{"compound": "SbBO3", "space_group": "#9", "method": "r2SCAN", "electronic permittivity": 3.16, "lowest optical vibration at Γ [cm⁻¹]": 66, "highest vibration at Γ, with the longitudinal shift [cm⁻¹]": 1379}
{"compound": "Zr4InC3", "space_group": "R-3m", "method": "r2SCAN", "formation energy [eV/atom]": -0.93}
{"compound": "Li3Tl2", "space_group": "I4/mmm", "method": "r2SCAN", "density [g/cm³]": 7.28, "energy above competing phases [meV/atom]": 12, "cohesive energy [eV/atom]": 2.04, "states at Fermi level [per eV per atom]": 0.27}
{"compound": "fluorite-type niobium dihydride", "method": "r2SCAN", "formation energy [eV/atom]": -0.27}
{"compound": "Ag2Ti2P2S11", "space_group": "#62", "method": "HSE06", "calculated band gap [eV]": 1.59}
{"compound": "Pt2Al2Ge", "space_group": "P-3m1", "method": "r2SCAN", "formation energy [eV/atom]": -0.74}
{"compound": "PdO2", "space_group": "Pnnm", "experiment": "PdO2 (rutile, P42/mnm): density 7.44 g/cm³ (powder, pycnometric)", "method": "r2SCAN", "density [g/cm³]": 7.33, "energy above competing phases [meV/atom]": -19, "cohesive energy [eV/atom]": 3.71}
{"compound": "InGa2Se2S", "space_group": "#1", "method": "HSE06", "calculated least direct gap [eV]": 1.82}
{"compound": "trilithium hexafluoroaluminate", "space_group": "#166", "method": "r2SCAN+rVV10", "density [g/cm³]": 2.25, "cohesive energy [eV/atom]": 4.83}
{"compound": "Mg5HgGa3Al", "space_group": "#160", "method": "PBE", "formation energy [eV/atom]": -0.10}
{"compound": "Na2TiSi4O11", "space_group": "#79", "experiment": "Na2TiSi4O11 (narsarsukite, I4/m): density 2.75 g/cm³", "method": "r2SCAN", "density [g/cm³]": 2.78, "energy above competing phases [meV/atom]": 2, "cohesive energy [eV/atom]": 6.09}
{"compound": "NaCl-type ThGe", "method": "PBEsol", "rise of pressure for each kelvin at fixed volume and 300 K by PBEsol [MPa/K]": 1.94}
{"compound": "In2NbMoS4", "space_group": "#25", "method": "r2SCAN, for the best-conducting or the mean polarisation", "remark": "above a zero of ε1 at 1.57 eV that is too damped to count", "energy of the lowest plasmon for the best-conducting or the mean polarisation [eV]": 8.85}
{"compound": "Rb2CuTaSe4", "space_group": "#70", "method": "r2SCAN+rVV10 with independent particles and HSE06's gap", "electronic permittivity by independent particles": 5.01, "Abbe number": 9.3, "spread of the onset of absorption between polarisations [eV]": 0.23, "limiting solar efficiency of a film 500 nm thick [%]": 3.0, "absorption coefficient at 589 nm [per μm]": 0.00}
{"compound": "CsPd2Bi2", "space_group": "#139", "method": "a learned potential, on a structure that the potential relaxed and DFT didn't", "volume by a learned potential, on a structure that it relaxed and DFT didn't [Å³ per atom]": 29.19, "formation energy by a learned potential, on a structure that it relaxed and DFT didn't [eV per atom]": -0.300, "energy above rivals by a learned potential, on a structure that it relaxed and DFT didn't [meV per atom]": 84}
{"compound": "TiSiAs4O14", "space_group": "#5", "method": "r2SCAN+D4", "formation energy [eV/atom]": -1.82}